According to HSE06, Sn2Ge3SSe4 [R3m] (-1.2% biaxial strain in the (10-10) plane) has a unit-cell parameter c of 52.15 Å, a ρ of 5.544 g/cc, an average nearest-neighbor distance ⟨dNN⟩ of 2.684 Å, a shortest Se–neighbor distance in the first coordination shell of 2.643 Å, a longest Se bond length in the first coordination shell of 3.065 Å and an ε⊥ (normal to the (10-10) plane) of 0.977 %.

At the MVS level, IAtCl2 [P-1] (remark: doubtful) shows a me* of 0.97 m0.

According to MACE-MPA-0 (machine-learned potential), Cs2TiCl4IBr [I4mm] has an average volume per atom of 37 Å^3/atom.

According to MACE-MPA-0+D3(BJ) (machine-learned potential), Hg2Zn5Te7 [I-4m2] has a VRH shear modulus G of 17.36 GPa, a polycrystalline Young's modulus (Hill) of 46.56 GPa, an elastic constant C11 of 77.21 GPa, an elastic constant C12 of 25.90 GPa, an elastic constant C13 of 42.45 GPa and an elastic constant C33 of 63.00 GPa.

According to SevenNet-0 (machine-learned potential), Fe2Sb3 [R-3c] (-0.75% biaxial strain in the (0001) plane) (remark: doubtful: it relaxed to a cell whose proportions differ from the given one's by over 8%) has an average volume per atom of 20 Å^3/atom.

At the AM05 level, ordered Mg0.5Cd0.5Te [P-4m2] shows an incompressibility of 37 GPa.

At the HSEsol level, Co2Pd2Cu3 [Imm2] (+1% uniaxial strain along [100]) shows a net spin moment of 0.7 μB/atom.

At the SevenNet-0+D3(BJ) (machine-learned potential) level, MgY2O4 [Cmce] shows a formation enthalpy of -3.3 eV per atom.

At the r2SCAN level, ferroelectric lithium niobate [R3c] shows a computed energy band gap of 3.8 eV. Experiment gives it an optical gap of 3.78 eV (ferroelectric, direct, optical absorption).

According to PBEsol, BaTi2O5 [C2/m] (at 4 GPa) has a reciprocal of the direction-averaged inverse hole effective mass of 2.699 m0.

At the r2SCAN level, Ti5Mo [P6/mmm] shows a computed energy band gap of 0.0 eV.

At the PBEsol level, MgAg5 [P-62m] shows an average volume per atom of 17 Å^3/atom.

At the LDA level, CrNiF6 [R-3] (-2% biaxial strain in the (0001) plane) shows a net spin moment of 0.0 μB/atom.

At the CHGNet 0.3.0 (machine-learned potential) level, PtB2SiO6 [R-3] shows a lowest zone-center optical phonon frequency (negative if imaginary) of 127.0 cm-1.

At the rev-vdW-DF2 level, WOBrCl3 [P1] shows an average volume per atom of 24 Å^3/atom.

According to r2SCAN, Ba2Tl2O5 [Ima2] has a ρ of 7.711 g/cc, an average nearest-neighbor distance ⟨dNN⟩ of 2.271 Å, a lattice parameter along the a axis of 17.20 Å, a lattice parameter b of 6.293 Å, a unit-cell parameter c of 6.078 Å and a mean distance between the Tl site and its first-shell neighbors of 2.230 Å.

According to rev-vdW-DF2, Ta2GaCl6 [C2/m] (-1% biaxial strain in the (001) plane) has a density of electronic states g(E) within roughly 0.2 eV on either side of the Fermi level of 0.179 states/eV per atom, an elastic strain energy of 1.518 meV per atom and a mean in-plane stress σ∥ (positive = tensile) of -0.804 GPa.

At the r2SCAN level, Cr3B4 [Immm] shows a longest Cr bond length in the first coordination shell of 2.328 Å.

According to r2SCAN, Pd9Ni2S [P4/mmm] has a density of electronic states g(E) within roughly 0.4 eV on either side of the Fermi level of 1.205 states/eV per atom, a spin polarization near EF of -43.15 % and a maximum atom-resolved spin moment of 0.990 μ_B.

According to r2SCAN0, Cu2MnSiS3Se [Cm] (at 2.5 GPa) has a net spin moment of 0.6 μB/atom.

According to MACE-MPA-0 (machine-learned potential), Ni4In5 [I4/mmm] (remark: without LO-TO splitting) has a maximum zone-center phonon frequency (no LO-TO splitting) of 182 cm-1.

According to PBEsol, InAl3As4 [Pmm2] has a computed energy band gap of 1.2 eV.

According to optB86b-vdW, C9H5F3MoO3 [P1] (at 2 GPa) (remark: doubtful) has a reciprocal of the direction-averaged inverse hole effective mass of 7.683 m0.

At the HSE06 level, In2Sb2Se3Te3 [Imm2] shows a computed energy band gap of 0.0 eV.